First-principles data

RbCuTe (P4/nmm), Zn substituting for Cu, under +1% of biaxial strain in the (001) plane, 25% Zn; GGA-PBE; cell length a: 4.769 angstrom; c: 8.075 angstrom; doped-site bond distance d_avg, averaged over the 4 nearest neighbours: 2.821 angstrom; ΔV/V (per-atom volumes): 0.127 %
In3Ga2P3As2 (R3m); GGA-PBEsol; average volume per atom: 24.3 Å³ per atom
In6As5Sb (Cm, No. 8), (010) slab, d_slab = 13.1 Å; RPBE+D3; E_vac − E_VBM: 4.63 eV
molybdenum phosphide MoP2 (C2/m, No. 12), (100) slab, d_slab = 11.1 Å; GGA-PBEsol; surface energy σ: 1.73 J/m²
TiTaGe2Si2 (F222, No. 22), (110) slab, d_slab = 4.2 Å; MACE-MPA-0 (machine-learned potential); surface energy σ: 1.21 J/m²
yttrium niobium oxide YNbO4 (P2/c, No. 13), substitutional Zr impurity at the Y site, substitution level 1/4; GGA-PBEsol; cell spin magnetic moment: 1 μB
Nb, (001) slab, d_slab = 4.9 Å; r²SCAN+SOC; electronic DOS in a window of about ±0.2 eV centered on the Fermi energy: 0.880 states/eV per atom
InBi (P63/mmc), (11-20) surface, 4.3 Å film; GGA-PBE (remark: doubtful); electronic DOS in a window of about ±0.4 eV centered on the Fermi energy: 0.721 states/eV per atom
Al3NPSb (Cm, No. 8), (010) slab, d_slab = 7.3 Å; GGA-PBEsol; E_vac − E_VBM: 5.02 eV
potassium magnesium manganese fluoride K2MgMnF6 (C2/m, No. 12), (110) slab, d_slab = 12.4 Å; HSE03; magnetization M: 0.50 Bohr magnetons per atom
ordered In0.2Ga0.6Al0.2P (R3m, No. 160), (11-20) slab, d_slab = 7.8 Å; HSE; E_vac − E_VBM: 5.87 eV
Bi5SbTe9 (Cm, No. 8), isolated sheet, 1 layer thick; HSE06@PBE; calculated Eg: 1.42 eV
Ag2CuSb (Pmn21), (010) surface, 10.3 Å film; PBE+D4 (remark: doubtful: it includes the strain energy of another functional's geometry); surface energy σ: 0.81 J/m²
ordered BiScS1.5Te1.5 (Cm, No. 8); optB88-vdW; average volume per atom: 28.7 Å³ per atom
GeSc2Te4 (I-4m2, No. 119), (100) slab, d_slab = 5.8 Å; HSE; calculated Eg: 1.31 eV
Mg3SbAs (Pmm2, No. 25); GGA-PBEsol; cell length a: 4.609 angstrom; b: 4.368 angstrom; c: 6.513 angstrom; ρ: 3.414 g/cm³; mean NN distance: 2.722 angstrom; avg. distance from Sb to its 6 NNs: 2.846 angstrom